Simulation summary

K2GaF5 (P4/mmm) | PBEsol+D3(BJ) | formation energy -2.82 eV per atom
RuTe5 (Cmmm), at 1.5 GPa | rVV10 | volume 28.9 Å³ per atom
Cd3Al3Sb3SO2 (Cm) | HISS | energy of mixing from CdAlSbS and CdAlSbO in the R3m structure 3.449 meV/atom
CaSn2S3 (I4/mmm) | DFT-PBEsol (remark: without LO-TO splitting) | highest zone-center phonon 218 cm⁻¹
Li2VI3F (Immm) | DFT-HSE06 | calculated band gap 2.53 eV
Mn2PtGe (P4/mmm) | AM05 | volume 13.2 Å³ per atom
MoRuNi2 (I-4m2) | MACE-MPA-0 (machine-learned potential) | lowest optical phonon at the zone centre (negative if imaginary) 135.2 cm⁻¹
YAg5As (P4/mmm) | MACE-MPA-0 (machine-learned potential) | elastic constant C44 9.94 GPa | Poisson's ratio (Hill average) 0.423 | longitudinal speed of sound in a polycrystal 3.097 km/s | transverse speed of sound in a polycrystal 1.134 km/s | elastic Debye temperature 139.2 K
ScTi5 (P-62m), same cell size and shape as ScHf5 | DFT-PBEsol | density of states within about 0.2 eV of the Fermi level 1.547 states/eV per atom | Drude plasma energy (mean over directions) 2.371 eV | Drude plasma energy (in the basal plane) 2.560 eV | Drude plasma energy (along c) 1.939 eV | resistivity times mean free path, ρλ (mean over directions) 15.85 10⁻¹⁶ Ω m² | resistivity times mean free path, ρλ (in the basal plane) 14.35 10⁻¹⁶ Ω m²
CoRhSi4 (P4/mmm) | DFT-PBEsol | calculated band gap 0.00 eV
1:2 ordered perovskite Ba3CaTa2O9 | DFT-PBEsol (remark: without LO-TO splitting) | highest zone-center phonon 822 cm⁻¹
WCuIrRh (F222) | DFT-HSE06 | volume 13.7 Å³ per atom
Y4Al3GaO12 (P-1) | DFT-HSE06 | lowest optical phonon at the zone centre (negative if imaginary) 125.0 cm⁻¹
Ba4SrTe5 (R-3m), +3.6% uniaxial strain along [0001] | DFT-HSE06 | lattice constant a 4.877 Å | lattice constant c 62.59 Å | density 4.926 g/cm³ | mean distance to the nearest neighbour 3.493 Å | shortest distance from Ba to its first shell of neighbours 3.527 Å | longest distance from Ba to its first shell of neighbours 3.529 Å
GaVO4 (Fd-3m) | DFT-PBEsol | bulk modulus 187 GPa
Fr2KInH2F4 (I4/mmm), same cell size and shape as Fr2KBiH2F4 | DFT-r2SCAN | mean distance to the nearest neighbour 2.374 Å | mean distance from the In site to its 6 nearest neighbours 2.085 Å